Simulation summary

Compound; Symmetry; System; Method; Result
TaHfSe4; -; sheet, -3% in-plane biaxial strain; GGA-PBE; "avg. NN distance rNN 2.612 angstrom; thickness between the outermost atoms 3.349 angstrom; d_min(Hf–first shell) 2.647 angstrom; maximum first-shell Hf–neighbour separation r_max 2.649 angstrom"
Ti2SrPbO6; P4mm; fixed BaSrTi2O6 cell; GGA-PBEsol; "avg. NN distance rNN 2.056 angstrom; Pb-site bond length averaged over the 12 nearest neighbours 2.814 angstrom"